We ran r2SCAN+rVV10 on tricarbonyl(trimethylenemethane)ruthenium adsorbed on a full inhibitor layer of benzaldehyde (bound by benzaldehyde → benzaldehyde*; 2.2 per nm²) on bare TiN(100) (1.78 nm² cell) and found that its nearest-neighbor distance from the molecule's O to surface Ti is 2.11 Å, its nearest-neighbor distance from the molecule's C to surface Ti is 2.18 Å, its vertical distance of the precursor's Ru above the undisturbed layer's highest heavy atom is -0.6 Å and its total Bader charge of the adsorbed molecule is -1.18 e.
When H2O adsorbed on a full inhibitor layer of 1,2,4-triazole (bound by triazole → C2H2N3* + ½ H2; 5.4 per nm²) on bare Cu(111) surface (1.48 nm² cell, gas at 10 Pa) is calculated with transition-state theory on optB88-vdW//r2SCAN+rVV10 (remark: r2SCAN+rVV10 missed its lab check on layers' densities and losses; includes a rearrangement of the surface), the log10 of the equilibrium fractional coverage by the intact molecule at 250 °C, ignoring reactions is -10.9.
We ran transition-state theory on rev-vdW-DF2//r2SCAN+rVV10 on the reaction N-H* + MoCp2H2 → N-MoH(C5H5)2* + H2 (MoCp2H2 = bis(cyclopentadienyl)dihydridomolybdenum) at a full inhibitor layer of acetic acid (bound by AcOH + NH2* → C2H3O2* + NH3; 4.3 per nm²), less one molecule per cell, on non-crystalline Si3N4 with 4.3 surface NH2 and 4.3 surface NH per square nanometer (1.16 nm² cell, gas at 10 Pa) (remark: not checked against measurements; a structure isn't fully relaxed; from a constrained structure, not a true saddle; its edge-sharing tetrahedra may be unusually reactive; one patch of a glass that a learned potential made; the slab has a lower form; with estimated vibrations) and found that its log10 of the surface reaction rate constant relative to the adsorbed state, k in s⁻¹, T = 250 °C is -19.5.
We ran transition-state theory on r2SCAN+rVV10 on SiH3(NSi2H6) adsorbed on a full inhibitor layer of aniline (bound by aniline → C6H6N* + ½ H2; 2.7 per nm²) on bare W(110) (1.48 nm² cell, gas at 10 Pa) (remark: not checked against measurements; it binds more strongly between the inhibitors; with estimated vibrations) and found that its log10 of the equilibrium fractional coverage by the intact molecule at 250 °C, ignoring reactions is -6.6.
When the reaction HfCp(NMe2)3 → C11H22HfN3* + H* (by C-H scission, on the surface's metal atoms; HfCp(NMe2)3 = (cyclopentadienyl)tris(dimethylamido)hafnium) on Ru(0001) with O adatoms occupying 25% of the hcp hollow sites in a (2×2) array (1.01 nm² cell, gas at 10 Pa) is calculated with transition-state theory on optB88-vdW//r2SCAN+rVV10 (remark: r2SCAN+rVV10 missed its lab check on sticking probabilities; crowded by its periodic images; the adsorbed molecule has a nearly broken bond; with estimated vibrations), the Arrhenius activation energy of the surface reaction starting from the adsorbed state at 250 °C is 0.39 eV and the log10 of the surface reaction rate constant relative to the adsorbed state, k in s⁻¹, T = 250 °C is 11.0.
We ran transition-state theory on rev-vdW-DF2//r2SCAN+rVV10 on (cyclopentadienyl)tris(dimethylamido)hafnium adsorbed on (101) face of α-cristobalite (SiO2) bearing 4.9 chlorine atoms per square nanometer (1.63 nm² cell, gas at 10 Pa) (remark: not checked against measurements) and found that its log10 of the equilibrium fractional coverage by the intact molecule at 250 °C, ignoring reactions is -9.9.
When the reaction O-H* + MoO2Cl2 → O-MoO2Cl* + HCl at a full inhibitor layer of (dimethylamino)dimethyl(octyl)silane (bound by SiMe2(nOct)(NMe2) + H* → SiC10H23* + C2H7N; 2.7 per nm²), less one molecule per cell, on amorphous Al2O3 with 7.2 OH per nm² (1.11 nm² cell, gas at 10 Pa) is calculated with transition-state theory on rev-vdW-DF2//r2SCAN+rVV10 (remark: not checked against measurements; from a constrained structure, not a true saddle; one patch of a glass that a learned potential made; the slab has a lower form; the top may be a constrained point on the way into the layer; with estimated vibrations), the log10 of the surface reaction rate constant relative to the adsorbed state, k in s⁻¹, T = 400 °C is 8.6 and the log10 of the reactive sticking probability at 400 °C is -5.5.
When the reaction MoO2Cl2 → MoOCl2* + O* at a full inhibitor layer of butanethiol (bound by BuSH → C4H9S* + ½ H2; 7.0 per nm²), less one molecule per cell, on bare Rh(111) surface (0.99 nm² cell) is calculated with r2SCAN+rVV10 (remark: an unconfirmed saddle; r2SCAN+rVV10's magnetism here may be an artefact; the reference layer relaxed to a lower form), the transition-state Bader charge of the reacting Mo atom is 1.94 e and the transition-state Bader charge of the reacting O atom is -0.91 e.
We ran r2SCAN+rVV10 on tricarbonyl(trimethylenemethane)ruthenium adsorbed on a full inhibitor layer of aniline (bound by aniline → C6H6N* + H*; 1.7 per nm²) on bare a-HfO2 (1.19 nm² cell) (remark: not checked against measurements; one patch of a glass that a learned potential made) and found that its adsorption energy for molecular (undissociated) adsorption, negative if favourable is -0.77 eV.
We ran transition-state theory on rev-vdW-DF2//r2SCAN+rVV10 on the reaction Ru(EtCp)2 → C14H17Ru* + H* (by C-H scission, on the surface's metal atoms; Ru(EtCp)2 = bis(ethylcyclopentadienyl)ruthenium) at a full inhibitor layer of (dimethylamino)trimethylsilane (bound by SiMe3(NMe2) → SiC3H9* + C2H6N*; 1.1 per nm²) on Mo(110)-(2×1)-O (0.5 ML, threefold hollow sites) (1.82 nm² cell, gas at 10 Pa) (remark: not checked against measurements; an unconfirmed saddle; the inhibitors move aside, over an unknown barrier; with estimated vibrations) and found that its Arrhenius activation energy of the surface reaction starting from the adsorbed state at 250 °C is 1.23 eV, its log10 of the surface reaction rate constant relative to the adsorbed state, k in s⁻¹, T = 250 °C is 1.6, its log10(k_−1/s⁻¹) for the reverse step at 250 °C is 10.3 and its log10 of the reactive sticking probability at 250 °C is -10.1.
We ran transition-state theory on r2SCAN+rVV10 on tricarbonyl(trimethylenemethane)ruthenium adsorbed on a full inhibitor layer of (dimethylamino)trimethylsilane (bound by SiMe3(NMe2) → SiC4H12N* + CH3*; 1.1 per nm²) on bare W-terminated (0001) WC (0.88 nm² cell, gas at 10 Pa) (remark: not checked against measurements; with estimated vibrations) and found that its log10 of the equilibrium fractional coverage by the intact molecule at 250 °C, ignoring reactions is 0.0.
When MoCl5 adsorbed on a full inhibitor layer of 3-hexyne (bound by hexyne → C6H10*; 0.6 per nm²) on native-oxide model for ruthenium consisting of a disordered RuO2 layer on Ru(0001) with 3.8 OH per square nanometre (1.57 nm² cell) is calculated with rev-vdW-DF2//r2SCAN+rVV10 (remark: not checked against measurements; its electronic state is in doubt; one patch of a glass that a learned potential made), the adsorption energy for molecular (undissociated) adsorption, negative if favourable is -1.60 eV.
We ran transition-state theory on optB88-vdW//r2SCAN+rVV10 on MoCl5 adsorbed on a full inhibitor layer of 3-hexyne (bound by hexyne + H* → C6H11*; 2.8 per nm²) on wurtzite CoO(0001) with 5.7 bridging OH per nm² (a model of native cobalt oxide) (1.40 nm² cell) (remark: not checked against measurements; the adsorbed precursor is ionized, so this holds only at about one per cell; this method nearly closes the oxide's gap; with estimated vibrations) and found that its Arrhenius desorption activation energy of the intact molecule at 400 °C is 1.10 eV, its log10 of the molecular desorption rate constant in s⁻¹ at 250 °C is 5.9, its log10 of the molecular desorption rate constant in s⁻¹ at 400 °C is 8.3 and its log10 of the molecular desorption rate constant in s⁻¹ at 550 °C is 9.8.
When the reaction Ru(tmm)(CO)3 → RuC7H6O3* (in which the surface's O-H bond parts; Ru(tmm)(CO)3 = tricarbonyl(trimethylenemethane)ruthenium) at a full inhibitor layer of (dimethylamino)trimethylsilane (bound by SiMe3(NMe2) + H* → SiC3H9* + C2H7N; 2.8 per nm²), less one molecule per cell, on hydroxylated wurtzite ZnO(0001), with 5.6 bridging OH per nm² (1.44 nm² cell) is calculated with r2SCAN+rVV10 (remark: the polar slab has an unscreened field), the transition-state Bader charge of the reacting O atom is -1.20 e, the transition-state Bader charge of the reacting H atom is 0.42 e and the transition-state Bader charge of the reacting C atom is 1.36 e.